Simulation summary

compound, method, remark, electronic reaction energy [eV], reaction free energy with each gas at 1 bar (200 °C) [eV], reaction free energy with each gas at 1 bar (300 °C) [eV], reaction free energy with each gas at 1 bar (400 °C) [eV]
the reaction Rh(CH2CHCHCH2)Cp(g) + 19/2 O2(g) → Rh(s) + 9 CO2(g) + 9/2 H2(g) + H2O(g), r2SCAN+rVV10//rev-vdW-DF2, "this method missed its lab check, putting depositions too far uphill", -38.39, -40.91, -41.33, -41.78
reaction Ir(C2H4)2Cp(g) + 1/2 H2(g) → Ir(s) + CpH(g) + 2 C2H4(g), rev-vdW-DF2, "this method missed its lab check, putting depositions too far uphill", -0.08, -1.34, -1.60, -1.84